Computed values

r²SCAN gives MgIn3Sn4 (P4/mmm) a formation energy per atom of 0.07 eV per atom.

r²SCAN gives Tl2AlCr2Se6 (C2/m, monoclinic) a formation energy per atom of -0.75 eV per atom.

r2SCAN+rVV10 predicts that RbAgHfSeS2 (P21/m) has a formation energy per atom of -1.34 eV per atom.

r²SCAN predicts that La2Pd8B (Amm2, orthorhombic) has a formation energy per atom of -0.66 eV per atom.

r²SCAN gives CsSrCdF6 (Imma, orthorhombic) a formation energy per atom of -2.87 eV per atom.

r²SCAN predicts that Ho2ZrS5 (Pnma) has a formation energy per atom of -2.18 eV per atom.

r2SCAN+rVV10 gives C14H14B2N2O12Pt (P-1, triclinic) a formation energy per atom of -0.68 eV per atom.

r2SCAN+rVV10 gives Ba2GaZrTe5 (Cmc21) a formation energy per atom of -1.32 eV per atom.